The Br_P⁰ defect in Ca₄PAsBr₂ in P2/m, #10 (32-atom supercell) was studied in r²SCAN, where its average outward displacement of the defect's nearest neighbors equals 0.233 Å and its displacement d_max of the most displaced host atom equals 0.238 Å.

Within HSE12s, the (101̄0) face of scandium cobalt germanide ScCoGe in P6̄2m, #189 (11.0 Å thick) is found to have a workfunction of 3.46 eV.

The Sn_As defect in chalcopyrite magnesium silicon arsenide (x_Sn = 12.5%) was studied in GGA-PBEsol (remark: doubtful: the moment doesn't fit the electron count, so bands are partly filled on this k-mesh), where its M_tot per cell equals 0.831 μB and its largest single-site spin moment (m_max) equals 0.151 μB.

Within WC, the Zn_In defect in indium aluminum carbide InAl₂C in P6₃/mmc, #194 (on 1 of 8 sublattice sites) is found to have a DOS within ~0.4 eV of E_F of 0.190 states/eV per atom.

The Va_O⁰ defect (4-fold site) in vanadium niobium oxide VNbO₄ in P6̄m2, #187 (supercell size: 24 atoms, reference: pure elements) was studied in r2SCAN+D3(BJ) (remark: doubtful: it includes the strain energy of another functional's geometry), where its defect formation enthalpy ΔH_f equals 1.87 eV.

The B_Al defect (site 6 of 6) in Al₆PAsSb₄ in P1, #1 (on 1 of 24 sublattice sites) was studied in DFT-LDA (remark: doubtful: it includes the strain energy of another functional's geometry), where its ΔE_sub equals 2.16 eV.

The (100) face of calcium rhodium nickel silicide CaRhNiSi₂ in I4̄m2, #119 (4.0 Å thick) was studied in DFT-LDA, where its theoretical E_gap equals 0.00 eV.

Within rMGGAC, the Ge_Al defect in purple plague (AuAl₂) in Fm3̄m, #225 (on 1 of 16 sublattice sites) is found to have a DOS within ~0.4 eV of E_F of 0.266 states/eV per atom.

Within DD-RSH-CAM+SOC, the v_O⁰ defect (site 2 of 2) in barium strontium tungsten oxide BaSrW₂O₈ in I4̄m2, #119 (36-atom supercell) is found to have a theoretical widest band gap in the vicinity of the Fermi level of 4.974 eV and a theoretical E_LUMO − E_HOMO of 4.974 eV.

Within r²SCAN, the (100) face of palladium silicide Pd₁₃Si₂ in P1̄, #2 (9.7 Å thick) is found to have an average nearest-neighbour interatomic distance of 2.464 Å, a geometric slab thickness excluding atomic radii of 9.338 Å and a minimum nearest-neighbour distance of 2.292 Å.

Within GGA-PBEsol, Sc₃CoZn₂ intermetallic in P4/mmm, #123 is found to have a frequency of the lowest Γ-point optical mode (negative values denote imaginary frequencies) of 98.68 cm-1.

Within GGA-PBEsol, Ti₅WMn₄ intermetallic in P4/mmm, #123 is found to have a mean atomic volume of 13.3 A^3/atom.

Within HSE, the Ru_Si defect in pentatitanium trisilicide (Ti₅Si₃) in P6₃/mcm, #193 (on 1 of 12 sublattice sites) is found to have a DOS within ~0.4 eV of E_F of 0.496 states/eV per atom.

the potassium lithium magnesium oxide KLiMgO₂ in C2/m, #12 was studied in HSE, where its a-axis lattice constant equals 10.82 Å, its b equals 3.352 Å, its lattice constant c equals 8.276 Å, its mass density equals 2.613 g cm⁻³, its average nearest-neighbour interatomic distance equals 2.129 Å and its conventional-cell β equals 119.9 degrees.

The Ti_Ta defect (site 3 of 3) in hafnium tantalum carbide HfTa₃C₃ in R3m, #160 (on 1 of 12 sublattice sites) was studied in r²SCAN, where its DOS within ~0.4 eV of E_F equals 0.391 states/eV per atom.

Within GGA-PBEsol, the strontium iridium ruthenium oxide Sr₄IrRuO₈ in Cmmm, #65 (remark: doubtful) is found to have an enthalpy of formation of -2.12 eV/atom.